First-principles data

| Crystal | Symmetry | System | Method | Remark | Result | expt. |
|---|---|---|---|---|---|---|
| strontium thioaluminate (SrAl₂S₄) | Cccm | Sn-on-Al substitution, site fraction 1/12 | r²SCAN | - | energy of substitution 3.40 eV | - |
| Cu₂InBSe₄ | I4̄ | - | r²SCANh | - | computed widest band gap in the vicinity of the Fermi level 1.672 eV; computed energy of the lowest unoccupied state relative to the highest occupied state 1.672 eV | - |
| Ag₃Sn | P6₃/mmc | neutral Sn on the Ag site, 24-atom host supercell, Sn-rich regime | r²SCAN | - | formation energy E_f 0.86 eV | - |
| CsAuTe | Pmma | - | HSE06 | - | computed smallest valence-to-conduction band gap at the same k-point 1.860 eV | - |
| In₄AlAs₃Sb₂ | P1 | Hf-on-In substitution (site 2 of 4), site fraction 1/12 | HSE06 | doubtful | energy of substitution 1.10 eV | - |
| MgBi₂O₆ | P4₂/mnm | - | LAK | - | computed band gap 0.36 eV | optical gap = 1.61 eV (diffuse reflectance) |
| Ba₄P₂S | I4₁/amd | neutral interstitial F, 28 atoms per supercell | DD-r²SCANH | doubtful: differences from other cells or methods may come from unequal k-meshes, smearings or other settings | maximum local spin moment 0.243 μB | - |
| PdNiIn2 | Fm-3m | - | PBEsol | - | lowest optical phonon frequency at Γ (imaginary shown as negative) 98.51 cm-1 | - |